Calculated properties

We ran r2SCAN+rVV10 with HSE06 band edges on a rhombohedral MoS<sub>2</sub> (0001)/NaInS<sub>2</sub> (10-14) stack and found that its valence band lineup (MoS<sub>2</sub> measured from NaInS<sub>2</sub>) is 0.37 eV and its conduction band lineup (MoS<sub>2</sub> measured from NaInS<sub>2</sub>) is -1.02 eV.

We ran r2SCAN+rVV10 on Pm-3m ScPt(110) on Pa-3 MgSe2(110) (remark: this method failed a lab check: work of separation) and found that its work of interfacial separation is 2.20 J/m².

We ran r2SCAN+rVV10 with HSE06 band edges on a HoS (100)/CuBS<sub>2</sub> (110) Schottky contact (remark: this method failed a lab check: a barrier's change between two metals on one substrate; 4f levels left out) and found that its φ<sub>Bn</sub> is 1.11 eV and its φ<sub>Bp</sub> is 1.62 eV.

When a Sb<sub>2</sub>Te (0001)/WS<sub>2</sub> (0001) Schottky contact is calculated with r2SCAN+rVV10 with HSE06 band edges (remark: this method failed a lab check: a barrier's change between two metals on one substrate), the φ<sub>Bn</sub> is 0.28 eV and the φ<sub>Bp</sub> is 1.22 eV.

When a MgPdF<sub>6</sub> (11-20)/tetragonal GeO<sub>2</sub> (100) stack is calculated with r2SCAN+rVV10 with HSE06 band edges, the valence band lineup (MgPdF<sub>6</sub> measured from GeO<sub>2</sub>) is -1.98 eV and the conduction band lineup (MgPdF<sub>6</sub> measured from GeO<sub>2</sub>) is -1.50 eV.

We ran r2SCAN+rVV10 on the HoTl (100)/VNi<sub>3</sub> (001) interface and found that its work of interfacial separation is 3.72 J/m², its smallest cross-interface atomic separation is 2.43 Å and its work function of HoTl minus that of VNi<sub>3</sub> is -1.29 eV.

We ran r2SCAN+rVV10 with HSE06 band edges on a WC (10-10)/InGaN<sub>2</sub> (100) [wurtzite (11-20)] Schottky contact (remark: this method failed a lab check: a barrier's change between two metals on one substrate) and found that its φ<sub>Bn</sub> is -0.69 eV and its φ<sub>Bp</sub> is 2.29 eV.

When a-ZrO<sub>2</sub> covered by crystalline Ti<sub>3</sub>YC<sub>4</sub> is calculated with r2SCAN with HSE06 band edges (remark: a learned potential made the glass; doubtful), the φ<sub>Bp</sub> is 4.374 eV.